Calculated properties

SCAN predicts that Mg3TiCo4 (P4/mmm) has an average DOS within approximately ±0.4 eV of the Fermi level of 0.709 states/eV per atom.
DFT (PBEsol) gives Al substituting for Zn (4-fold site) in Ba2Zn3In2 (C2/m) (1 in 12) an average DOS within approximately ±0.4 eV of the Fermi level of 0.722 states/eV per atom.
HSE06 hybrid DFT gives a neutral missing Pt atom (VPt) (site 3 of 7) in Pt7PdGe2Si6 (Pm, #6) (periodic cell with 32 atoms) an average DOS within approximately ±0.4 eV of the Fermi level of 0.194 states/eV per atom.
HSE06 hybrid DFT predicts that a neutral missing Cr atom (VCr) (site 1 of 2) in MnCr2GeSe6 (R3, #146) (periodic cell with 30 atoms) has an average DOS within approximately ±0.4 eV of the Fermi level of 0.250 states/eV per atom, a degree of spin polarisation around EF of 35.26 %, a total spin moment per cell of 26.21 Bohr magnetons and a maximum site-projected spin moment of 4.378 Bohr magnetons.
DFT-LDA predicts that CoPdAs6 (C2/m) has an average DOS within approximately ±0.4 eV of the Fermi level of 0.429 states/eV per atom.
DFT (PBEsol) predicts that WCoPt (Imm2) has an average DOS within approximately ±0.4 eV of the Fermi level of 0.885 states/eV per atom.
optPBE-vdW gives Sc2Ru3Co (R-3m, #166) an average DOS within approximately ±0.4 eV of the Fermi level of 1.086 states/eV per atom, a degree of spin polarisation around EF of -14.91 % and a maximum site-projected spin moment of 0.631 Bohr magnetons.
DFT (PBEsol) predicts that a Hf dopant on a Ti site (HfTi) in gamma TiAl (substituted fraction x = 1/16) has an average DOS within approximately ±0.4 eV of the Fermi level of 0.893 states/eV per atom.
MS2 gives a Ta dopant on a Hf site (TaHf) in Hf2Ge (I4/mcm, #140) (substituted fraction x = 1/16) an average DOS within approximately ±0.4 eV of the Fermi level of 0.416 states/eV per atom.
HSE06 hybrid DFT gives neutral Mg on the Sn site (MgSn) in MgPt6Sn (P4/mmm, #123) (periodic cell with 32 atoms) an average DOS within approximately ±0.4 eV of the Fermi level of 0.537 states/eV per atom.
r2SCAN meta-GGA gives an Y dopant on a La site (YLa) in LaTiPO (P4/nmm, #129) (substituted fraction x = 1/8) an average DOS within approximately ±0.4 eV of the Fermi level of 0.448 states/eV per atom.
DFT-LDA gives a neutral missing Mo atom (VMo) (site 4 of 7) in WMo7N4 (Pmm2, #25) (periodic cell with 24 atoms) an average DOS within approximately ±0.4 eV of the Fermi level of 0.571 states/eV per atom.